Calculated properties

According to DFT (PBEsol), thallium lead iodide [Cmcm] has a CBM effective mass of 0.35 m_e.
According to PW91, KMgSb [P4/nmm] has a CBM effective mass of 0.28 m_e.
At the GFN1-xTB (tight binding) level, 27R-silicon carbide (ε_[1$\bar{1}$00] = -1%, uniaxial) shows a CBM effective mass of 0.57 m_e. Experiment gives unstrained SiC (phase not stated) an electron mass of 0.6 m_e (mean value).
At the r2SCAN meta-GGA level, Pb7 S6 Se1 [C2/m] (ε_[001] = -1%, uniaxial) shows a CBM effective mass of 0.17 m_e.